Calculated properties

When Al substituting for Ta in Ta2Si (I4/mcm) (1 in 16) is calculated with r²SCAN+SOC, the average DOS within approximately ±0.4 eV of the Fermi level is 0.475 states/eV per atom.

We ran r²SCAN+rVV10 on a (1 0 0) slab of Al₃AsSb₂ (I4̄m2) (4.3 Å thick film) and found that its ionization potential (IP) is 5.34 eV.

When neutral interstitial C in MnSc₂Mg (P4/mmm) (supercell of 32 atoms) is calculated with r2SCAN, the average DOS within approximately ±0.4 eV of the Fermi level is 0.848 states/eV per atom, the spin polarization ratio near the Fermi energy is -22.34 %, the net μ_spin per cell is 15.58 μB and the maximum local spin moment is 3.061 μB.

When a (1 0 0) slab of orthorhombic antiperovskite Sr₃SiO (14.1 Å thick film) is calculated with HSE06, the ionization potential (IP) is 1.91 eV.